Simulation summary

With r²SCAN on HSE06 geometries, we obtain for the complex formed by a Li-on-Mg substitution and a Na-on-Mg substitution in magnesium monoxide (MgO) (charge -1, spin 1/2, about Cs symmetry, nucleus: Mg with 6 O at 2.03 to 2.14 Å, 2.03 Å from the atom with the most spin) (remark: HSE06, which gave the structure, may spread the hole too far) a quadrupole coupling eQVzz/h of ²⁵Mg of 3.02 MHz and a net spin on the atom (in its Voronoi cell) of -0.003 electrons.